First-principles data

the reaction of ZrHF$_{3}$ with H$_{2}$ to form ZrH$_{2}$F$_{2}$ and HF in the gas phase was studied in collision-limit rate theory on ωB97M-V//ωB97X-D3(BJ) (remark: this method missed its lab check on rates; no saddle was found, and the real rate may be far lower), where its upper bound on log₁₀(k$_{∞}$/k$_{coll}$) at 100 °C equals -29.9, its upper bound on log₁₀(k$_{∞}$/k$_{coll}$) at 200 °C equals -23.5, its upper bound on log₁₀(k$_{∞}$/k$_{coll}$) at 300 °C equals -19.3 and its upper bound on log₁₀(k$_{∞}$/k$_{coll}$) at 400 °C equals -16.3.

the homogeneous gas-phase abstraction Al(CH$_{3}$CH(CH$_{3}$)O)(CH$_{3}$)$_{2}$ + Br ⟶ Al(CH$_{3}$CH(CH$_{2}$)O)(CH$_{3}$)$_{2}$ + HBr was studied in collision-limit rate theory on ωB97M-V//ωB97X-D3(BJ) (remark: no saddle was found, and the real rate may be far lower; the pair may be trapped as a complex), where its upper bound on log₁₀(k$_{∞}$/k$_{coll}$) at 100 °C equals -8.6, its upper bound on log₁₀(k$_{∞}$/k$_{coll}$) at 200 °C equals -6.5, its upper bound on log₁₀(k$_{∞}$/k$_{coll}$) at 300 °C equals -5.0 and its upper bound on log₁₀(k$_{∞}$/k$_{coll}$) at 400 °C equals -4.0.

Within collision-limit rate theory on ωB97M-V//ωB97X-D3(BJ), the gas-phase metathesis reaction Zr(N(CH$_{3}$)$_{2}$)4 + Al(CH$_{3}$)$_{3}$ ⟶ Zr(N(CH$_{3}$)$_{2}$)3(CH$_{3}$) + Al(N(CH$_{3}$)$_{2}$)(CH$_{3}$)$_{2}$ (remark: not checked against measurements; no saddle was found, and the real rate may be far lower; the pair may be trapped as a complex) is found to have an upper bound on log₁₀(k$_{∞}$/k$_{coll}$) at 100 °C of -0.9, an upper bound on log₁₀(k$_{∞}$/k$_{coll}$) at 200 °C of -0.7, an upper bound on log₁₀(k$_{∞}$/k$_{coll}$) at 300 °C of -0.6 and an upper bound on log₁₀(k$_{∞}$/k$_{coll}$) at 400 °C of -0.5.

Within collision-limit rate theory on ωB97M-V//ωB97X-D3(BJ), the reaction of Ni(OH)Cl with H$_{2}$O to form Ni(OH)$_{2}$ and HCl in the gas phase (remark: this method missed its lab check on rates; no saddle was found, and the real rate may be far lower) is found to have an upper bound on log₁₀(k$_{∞}$/k$_{coll}$) at 100 °C of -11.1, an upper bound on log₁₀(k$_{∞}$/k$_{coll}$) at 200 °C of -8.9, an upper bound on log₁₀(k$_{∞}$/k$_{coll}$) at 300 °C of -7.4 and an upper bound on log₁₀(k$_{∞}$/k$_{coll}$) at 400 °C of -6.4.

Within collision-limit rate theory on ωB97M-V//ωB97X-D3(BJ), gas-phase ligand exchange between TaH$_{3}$F$_{2}$ and BH$_{3}$ to form TaH$_{4}$F and BH$_{2}$F (remark: not checked against measurements; no saddle was found, and the real rate may be far lower; the pair may be trapped as a complex) is found to have an upper bound on log₁₀(k$_{∞}$/k$_{coll}$) at 100 °C of -10.0, an upper bound on log₁₀(k$_{∞}$/k$_{coll}$) at 200 °C of -7.6, an upper bound on log₁₀(k$_{∞}$/k$_{coll}$) at 300 °C of -6.0 and an upper bound on log₁₀(k$_{∞}$/k$_{coll}$) at 400 °C of -5.0.

Within collision-limit rate theory on ωB97M-V//ωB97X-D3(BJ), the reaction of Ga(CH$_{3}$O)F$_{2}$ with CH$_{3}$OH to form Ga(CH$_{3}$O)$_{2}$F and HF in the gas phase (remark: this method missed its lab check on rates; no saddle was found, and the real rate may be far lower) is found to have an upper bound on log₁₀(k$_{∞}$/k$_{coll}$) at 100 °C of -4.6, an upper bound on log₁₀(k$_{∞}$/k$_{coll}$) at 200 °C of -3.9, an upper bound on log₁₀(k$_{∞}$/k$_{coll}$) at 300 °C of -3.5 and an upper bound on log₁₀(k$_{∞}$/k$_{coll}$) at 400 °C of -3.2.

Within collision-limit rate theory on ωB97M-V//ωB97X-D3(BJ), the protolysis reaction GaF$_{3}$(g) + HN(CH$_{3}$)$_{2}$(g) → Ga(N(CH$_{3}$)$_{2}$)F$_{2}$(g) + HF(g) (remark: this method missed its lab check on rates; no saddle was found, and the real rate may be far lower; the pair may be trapped as a complex) is found to have an upper bound on log₁₀(k$_{∞}$/k$_{coll}$) at 100 °C of -3.7, an upper bound on log₁₀(k$_{∞}$/k$_{coll}$) at 200 °C of -3.1, an upper bound on log₁₀(k$_{∞}$/k$_{coll}$) at 300 °C of -2.7 and an upper bound on log₁₀(k$_{∞}$/k$_{coll}$) at 400 °C of -2.4.

the gas-phase reaction AlCl₃ + CH₃CH₂OH → Al(CH₃CH₂O)Cl₂ + HCl was studied in collision-limit rate theory on ωB97M-V//ωB97X-D3(BJ) (remark: this method missed its lab check on rates; no saddle was found, and the real rate may be far lower; the pair may be trapped as a complex), where its upper bound on log₁₀(k$_{∞}$/k$_{coll}$) at 100 °C equals -2.1, its upper bound on log₁₀(k$_{∞}$/k$_{coll}$) at 200 °C equals -1.9, its upper bound on log₁₀(k$_{∞}$/k$_{coll}$) at 300 °C equals -1.7 and its upper bound on log₁₀(k$_{∞}$/k$_{coll}$) at 400 °C equals -1.6.